DFT results

P42/nmc tetragonal ZrO2 containing 6.25% lanthanum and 6.25% tantalum on the metal sites, Zr28La2Ta2O64 SQS supercell, one configuration, matched to the polar phase's (001) plane at -2% biaxial strain, own lowest-energy orientation
functional: r2SCAN+rVV10
remark: not checked against measurements
pseudocubic short-axis length: 4.995 Å
second-longest pseudocubic lattice parameter: 5.185 Å
maximum pseudocubic lattice parameter: 5.240 Å